compound & case & functional & remark & result \\
\hline
MeSH adsorbed on fluorinated α-Al2O3(0001), with 15.3 bridging F per nm² & molecular adsorption, coverage 0.73 nm⁻² & r²SCAN+rVV10 & - & Bader charge on the adsorbate (net, positive for electron loss) 0.03 e; vacuum-level change caused by the adsorbate -0.03 eV \\
SiH2Cl2 adsorbed on bare C54-TiSi2(001) & coverage 0.64 per nm², intact & r²SCAN+rVV10 & the thin slab distorts; the surface is metastable, as it has a lower form; at best metastable, as a reacted form is lower in r2SCAN+rVV10 & Bader charge on the adsorbate (net, positive for electron loss) -0.85 e; work function change upon adsorption 0.74 eV \\
CH$_3$CH$_2$C adsorbate on Ru(0001) & - & rev-vdW-DF2 & - & Bader charge on the adsorbate (net) -0.42 e; adsorption-induced work function shift Δφ for a surface area of 1.02 nm² per adsorbate -0.42 eV; upper end of the adsorbate's harmonic vibrational spectrum 3012 cm^-1 \\
OH adsorbed on bare amorphous InGaZnO4 & coverage 0.86 per nm², intact & r²SCAN+rVV10 & the gap nearly closes, so it's sensitive to the cell and method; one small patch, and a learned potential made the glass & Bader charge on the adsorbate (net, positive for electron loss) -0.65 e; vacuum-level change caused by the adsorbate -0.27 eV; absolute Hirshfeld spin moment of the adsorbate 0.01 μB \\
chemisorbed H atom on cyclopentadienyl-modified Rh(111) (2.5 ligands/nm²) & 1.57 nm² surface supercell & rev-vdW-DF2 & - & Bader charge on the adsorbate (net) -0.19 e; adsorption-induced work function change 0.01 eV; upper end of the adsorbate's harmonic vibrational spectrum 1111 cm^-1 \\
CC(CF3)O adsorbed on Ir(111) & - & rev-vdW-DF2 & - & Bader charge on the adsorbate (net) -0.81 e; adsorption-induced work function shift Δφ for a surface area of 1.03 nm² per adsorbate 0.36 eV; upper end of the adsorbate's harmonic vibrational spectrum 1249 cm^-1 \\
Cl/Ge(100)-(2×1) (atomic adsorption, each dimer precovered with one SH and one H, all SH on one side of the row) & coverage of 0.78 × 10¹⁴ cm⁻² & r²SCAN+rVV10 & a self-trapped state could be lower; the gap nearly closes, so it's sensitive to the cell and method & Bader charge on the adsorbate (net, positive for electron loss) -0.69 e; vacuum-level change caused by the adsorbate 0.49 eV; absolute Hirshfeld spin moment of the adsorbate 0.04 μB \\
atomic N adsorbed on dried amorphous SiO2, with strained, exposed Si and 1.4 free OH per nm² & coverage of 0.69 × 10¹⁴ cm⁻² & r²SCAN+rVV10 & one small patch, and a learned potential made the glass; the surface is metastable, as it has a lower form; a bond of the surface opens & Bader charge on the adsorbate (net, positive for electron loss) -0.64 e; vacuum-level change caused by the adsorbate 0.07 eV; absolute Hirshfeld spin moment of the adsorbate 0.71 μB \\
O$_2$ adsorbed on aminated monoclinic HfO$_2$ (001) with surface densities of 3.8 bridging NH$_2$ and 3.8 bridging OH per nm² & molecular adsorption, coverage 0.95 nm⁻² & r²SCAN+rVV10 & the surface is metastable, as it has a lower form & Bader charge on the adsorbate (net, positive for electron loss) -0.02 e; vacuum-level change caused by the adsorbate -0.07 eV; absolute Hirshfeld spin moment of the adsorbate 1.96 μB \\
SiH2(NEt2)2 adsorbed on Mo(110), with half a layer of O in threefold hollows (2×1) & coverage 0.55 per nm², intact & r²SCAN+rVV10 & at best metastable, as a reacted form is lower in r2SCAN+rVV10 & Bader charge on the adsorbate (net, positive for electron loss) 0.18 e; work function change upon adsorption -0.92 eV \\
SiH$_3$SiH$_2$SiH$_2$ on Ni/Si-terminated NiSi(111) with preadsorbed Cp (1.9 nm⁻²) & 1.54 nm² surface supercell & rev-vdW-DF2 & - & Bader charge on the adsorbate (net) -0.12 e; adsorption-induced work function change 0.34 eV; upper end of the adsorbate's harmonic vibrational spectrum 2139 cm^-1 \\
HfCp2Cl2 adsorbed on Si(100)-(2×1), with one Cl on each dimer atom & molecular adsorption, coverage 0.85 nm⁻² & r²SCAN+rVV10 & - & Bader charge on the adsorbate (net, positive for electron loss) 0.01 e; vacuum-level change caused by the adsorbate 0.18 eV \\
Cu(hfac)2 adsorbed on Al-terminated θ-CuAl2(001) precovered with 3.8 CH3 per nm² & 1.83 nm² cell, hfac: hexafluoroacetylacetonate & rev-vdW-DF2 & the surface itself rearranges; it may split as it lands; the search may have missed a lower arrangement of the layer & Bader charge on the adsorbate (net) -4.81 e; adsorption-induced work function change 0.42 eV; upper end of the adsorbate's harmonic vibrational spectrum 3114 cm^-1 \\
Hf(NEtMe)4 adsorbed on β-Si3N4(0001) with 6.0 F and 6.0 NH per nm² & molecular adsorption, coverage 0.67 nm⁻² & r²SCAN+rVV10 & - & Bader charge on the adsorbate (net, positive for electron loss) 0.05 e; vacuum-level change caused by the adsorbate -0.14 eV \\
CH$_3$CH(CH)NC(CH$_3$)NCH(CH$_3$)CH$_3$ adsorbate on Co(0001) & - & rev-vdW-DF2 & - & Bader charge on the adsorbate (net) -0.88 e; adsorption-induced work function shift Δφ for a surface area of 1.33 nm² per adsorbate -1.20 eV; upper end of the adsorbate's harmonic vibrational spectrum 3082 cm^-1 \\
SiH$_2$I$_2$ on 4H-SiC(0001) terminated by one OH group per surface Si atom & molecular adsorption, coverage 1.02 nm⁻² & r²SCAN+rVV10 & an idealized termination & Bader charge on the adsorbate (net, positive for electron loss) 0.04 e; vacuum-level change caused by the adsorbate -0.04 eV \\
Ti(N(CH$_3$)$_2$) on the N/Ti-terminated TiN(100) surface & - & rev-vdW-DF2 & - & Bader charge on the adsorbate (net) 0.22 e; adsorption-induced work function shift Δφ for a surface area of 1.07 nm² per adsorbate -0.18 eV; upper end of the adsorbate's harmonic vibrational spectrum 3010 cm^-1 \\
SiF* on mixed Ru/Si-terminated RuSi(110) (CsCl structure) & - & rev-vdW-DF2 & - & Bader charge on the adsorbate (net) 0.46 e; adsorption-induced work function shift Δφ for a surface area of 0.97 nm² per adsorbate 0.09 eV; upper end of the adsorbate's harmonic vibrational spectrum 878 cm^-1 \\
H$_2$S on free-standing monolayer MoS$_2$ with 1/16 of the top-layer S atoms removed & molecular adsorption, coverage 0.72 nm⁻² & r²SCAN+rVV10 & - & Bader charge on the adsorbate (net, positive for electron loss) -0.25 e; vacuum-level change caused by the adsorbate -0.25 eV \\
H adatom on Al/Ni-terminated NiAl(110) & - & rev-vdW-DF2 & - & Bader charge on the adsorbate (net) -0.42 e; adsorption-induced work function shift Δφ for a surface area of 0.94 nm² per adsorbate -0.04 eV; upper end of the adsorbate's harmonic vibrational spectrum 1069 cm^-1 \\
CHCHCHC/t-WSi$_2$(112) (Si-terminated) & - & rev-vdW-DF2 & - & Bader charge on the adsorbate (net) -2.34 e; adsorption-induced work function shift Δφ for a surface area of 1.24 nm² per adsorbate -0.30 eV; upper end of the adsorbate's harmonic vibrational spectrum 3077 cm^-1 \\
N$_2$H$_4$ on bare θ-TaN(0001) with an Ta outermost layer & molecular adsorption, coverage 1.12 nm⁻² & r²SCAN+rVV10 & the surface is metastable, as it has a lower form; at best metastable, as a reacted form is lower in r2SCAN+rVV10 & Bader charge on the adsorbate (net, positive for electron loss) 0.00 e; work function change upon adsorption -1.58 eV \\
(3-aminopropyl)triethoxysilane adsorbed on hydroxylated anatase TiO2(001), with 4.7 terminal OH per nm² & molecular adsorption, coverage 0.78 nm⁻² & r²SCAN+rVV10 & the real surface's reconstruction is left out & Bader charge on the adsorbate (net, positive for electron loss) 0.19 e; vacuum-level change caused by the adsorbate -1.07 eV \\